First-principles data

V-Ru-Ga compound V<sub>5</sub>RuGa<sub>2</sub> [P-4m2, No. 115] by DFT-LDA (remark: doubtful: it includes the strain energy of another functional's geometry) => formation energy -0.33 eV per atom